Within DFT-r2SCAN, S on C's site next to interstitial F in 4H-SiC in P63mc (4H polytype, charge +1, on the C site with 4 Si at 1.88 to 1.90 Å, atom: S with 4 Si at 2.10 to 2.25 Å and 1 F at 2.23 Å, part of the defect) is found to have a Bader charge of S (ground state) of -1.54 e.

Within r2SCAN+rVV10, a 2-atom manganese nucleus on the surface of monolayer MoTe2 (lowest-energy non-flat-lying structure) (remark: an atom lies within the surface) is found to have a shortest Mn-Mn distance within the cluster of 2.21 Å, a shortest distance to a surface Te atom of 2.42 Å, a net Bader charge on the cluster of 0.65 e, a net Hirshfeld spin moment on the cluster of 0.0 μB and an adhesion energy against the free cluster frozen in this shape (positive if bound) of 2.31 eV.

The band of the C-C stretch of CH bonded to two C and Rh (mixed with the skeletal bend at Rh bonded to two C and 9 Rh; the lower in wavenumber of 2 such; one mode per cell) at the reacting site before the step C5H5* + H* → CpH (earlier: CpH dissociates at a bond to H) on bare Rh(111) (1.0 nm² cell) was studied in rev-vdW-DF2 (remark: such values missed their lab check in r2SCAN+rVV10), where its harmonic wavenumber equals 974 cm-1.

H-covered ZrN(100) at a coverage of 4.8 H atoms/nm², starting from the clean surface (0.84 nm^2 surface supercell) was studied in r2SCAN+rVV10 (remark: a rebuilt layer, which a real surface needn't reach; from a provisional projection), where its mean H-Zr ICOHP (added H bonded to 2 Zr) equals -2.02 eV and its mean H-Zr bond order ICOBI (added H bonded to 2 Zr) equals 0.38.

Within r2SCAN+rVV10, a freestanding (010)-oriented antipolar Pbca Hf0.5Zr0.5O2 thin film with a thickness of 6 cation layers (hkl for a 10.0 × 5.2 × 5.1 Å cell, Hf/Zr planes alternating, 2 × (O → NH) per face per 51 Å²) (remark: not checked against measurements; sensitive to the arrangement of H) is found to have a magnitude of the difference between its faces' vacuum levels of 0.16 eV.

Within r2SCAN ΔSCF on r2SCAN+rVV10 geometries, a Mo atom (in ClMoO2; bonded to 2 O and Cl, and to N and O of the surface) of the adsorbed product of the step N-H* + MoO2Cl2 → N-MoO2Cl* + HCl on aminated m-HfO2(001) with 3.8 bridging NH2/nm² and 3.8 bridging OH/nm² (surface concentration Γ = 0.95 nm⁻²) (remark: not checked against measurements; the surface is metastable, as it has a lower form; the product may have lower forms; less sure for a transition metal in a compound) is found to have an initial-state part of the Mo 3d5/2 shift (relative to Mo bonded to 2 O and 2 Cl in gaseous MoO2Cl2) of -1.32 eV.

Within r2SCAN+rVV10, the band of the Co-S stretch of S bonded to C and three Co (mixed with the skeletal bend at S bonded to C and three Co; skeletal bend at Co bonded to 9 Co and S; the higher in wavenumber of 2 such; one mode per cell) at the reacting site after the step EtSH → SEt* + H* (EtSH dissociates at a bond to H) on Co(0001) (clean) (supercell cross-section 0.8 nm²) (remark: the product may have lower forms) is found to have a mean length of the stretching bonds of 2.224 Å, a Cartesian force constant between the bond's two atoms (along the bond) of 5.2 eV/Å² and a share of the named motion in the band of 23 %.

Within DFT-r2SCAN, Sb migration by the vacancy mechanism in IrSi in Pnma (on Si's site, paired with a vacancy of Si, axes b < a < c) (remark: not checked against measurements) is found to have a solute-vacancy binding energy (positive if they attract) of 0.47 eV.

The band of the Si-N stretch of NH2 bonded to Si (3 modes per cell) at the reacting site after the step N-H* + MoO2Cl2 → N-MoO2Cl* + HCl on Si(100)-(2×1), with one NH2 and one H on each dimer, and every NH2 on the same side of the row (1.2 nm² cell) was studied in DFT-PBEsol (remark: the product may have lower forms), where its harmonic wavenumber (intensity-weighted mean) equals 783 cm-1.

a bilayer of H-MoSTe (S-Mo-Te from the bottom) in AbA BaB stacking (atomic planes listed from the bottom, A/B/C for anions and a/b/c for cations) was studied in rev-vdW-DF2 with spin-orbit coupling (remark: not checked against measurements; rough, as the gap is nearly or fully closed), where its valence band maximum relative to the vacuum above (at 0.03 of the way from Γ to K) equals -3.535 eV, its share of the valence band maximum on layer 1 from the bottom equals 97 %, its share of the valence band maximum on layer 2 from the bottom equals 3 %, its conduction band minimum relative to the vacuum above (at 0.56 of the way from Γ to K) equals -3.531 eV, its share of the conduction band minimum on layer 1 from the bottom equals 4 % and its share of the conduction band minimum on layer 2 from the bottom equals 96 %.

Within HSE06 ΔSCF, a Si atom (bonded to 3 Si at 2.37 to 2.38 Å; 0.0 Å from the defect's centre; 1.2 Å into the Si from the interface) at a Si dangling bond (backed by three Si, a centre of the Pb family) (charge -1; 1.2 Å into the Si from the interface) in a stack of SiO2/Si(111) stack (structure 2) (remark: atoms' shifts narrowly missed their lab check; one small model of the interface; the frozen core made Si's shifts 12% too large in test molecules) is found to have a core-level Si 2p binding-energy shift (relative to the same atom without the defect) of -1.52 eV.

O-vacancy defect near the interface between Si2N2O and Si(001) (distance to interface 1 = 4.0 Å, in a-Si2N2O, Si coordination number 2) was studied in DFT-HSE06 (remark: one site in one model; one charge is only metastable; this method missed its lab check), where its transition level above valence band of Si (+2/0) equals -0.46 eV, its transition level below conduction band of Si (+2/0) equals 1.59 eV, its transition level above valence band of amorphous Si2N2O (+2/0) equals 1.18 eV, its transition level below conduction band of amorphous Si2N2O (+2/0) equals 3.83 eV, its transition level above valence band of Si (+1/0) equals -1.20 eV and its transition level below conduction band of Si (+1/0) equals 2.33 eV.